Formula, Space group, Theory, Remark, Cd5SSeTe3–Hg5SSeTe3 mixing energy (Cm endmembers as reference) [meV/atom]
monoclinic Cd2Hg3SSeTe3, Cm, MS-PBEl, doubtful: it includes the strain energy of another functional's geometry, -4.358